compound  space group  case  method  remark  vacuum work function [eV]  observed
Ba₂MnO₄(001) surface  No. 139  13.1 Å film  r2SCAN+rVV10  not the ground state; doubtful  2.9  -
Ca₂AlSi  -  thin (010)-oriented layer, about 11 Å thick (on the ordered crystal's own axes)  HSE06  -  3.4  -
Ag2CrO2  -  (10-10) film, about 10 Å thick, with Cu for the outermost Ag  HSE06  -  4.9  -
AgTeI(010) surface  No. 12  10.5 Å film  TM  -  5.4  -
InSnBi  P3m1  (11-20) surface, 5.1 Å film  TM  doubtful  3.7  -
AuAg4In  P3m1  (11-20) surface, 4.4 Å film  HSE06  doubtful  4.5  -
neptunium dihydride(111) surface  No. 225  11.8 Å film  r2SCAN  not the ground state  2.5  -
LaY₄P₅(100) surface  No. 71  8.0 Å film  optB88-vdW  doubtful  3.5  -
CoCrP₂(010) surface  No. 11  9.2 Å film  r2SCAN  doubtful  4.8  -
Na₂PtSe₂(100) surface  No. 36  5.6 Å film  PBEsol  -  4.0  -
Pd₃PtGe₂(001) surface  No. 15  7.6 Å film  r2SCAN  -  4.6  -
Y₂Al₃Si₂(001) surface  No. 12  6.4 Å film  r2SCAN+SOC  -  3.5  -
ScRhCoIn(110) surface  No. 216  4.4 Å film  PBEsol  -  3.9  -
Nb₄V₂Mo₃(0001) surface  No. 164  16.3 Å film  HSE06  -  4.0  -
In2GaTe2Se  I4mm  (100) surface, 6.3 Å film  HSE06  -  4.5  -
4H-Ag  P63/mmc  (11-20) surface, 8.6 Å film  HSE06  doubtful  4.0  Ag (phase not stated): work function = 4.26 eV (relatively uncertain, photoemission)